DFT results

| Compound | Symmetry | Case | Theory | Seebeck coefficient with 10¹⁹ electrons per cm³ at 300 K by AMSET [μV/K] | Peak power factor with electrons at 300 K by AMSET [μW/(cm K²)] | Peak power factor with electrons at 300 K by AMSET along the best axis [μW/(cm K²)] | Ratio of the best axis's peak power factor with electrons at 300 K by AMSET to the worst axis's at that doping | Peak figure of merit with electrons at 300 K for an assumed lattice |
|---|---|---|---|---|---|---|---|---|
| Mg4GeSi | R-3m | temperature: 300, bands: hse06, carriers: electrons, doping: 19 | AMSET without the carriers' screening of phonons (r2SCAN's bands fitted to HSE06's, with spin-orbit coupling) | -206 | 15.6 | 15.8 | 1.0 | 0.37 |
| HgBeSe2 | I-42d | temperature: 300, bands: hse06, carriers: electrons, doping: 19 | AMSET without the carriers' screening of phonons (r2SCAN's bands fitted to HSE06's, with spin-orbit coupling) | -104 | 2.1 | 2.3 | 1.3 | 0.06 |
| rhombohedral BaHgO2 | R-3m, No. 166 | temperature: 300, bands: hse06, carriers: electrons, doping: 19 | AMSET (r2SCAN's bands fitted to HSE06's, without spin-orbit coupling) | -378 | 17.5 | 20.4 | 1.7 | 0.39 |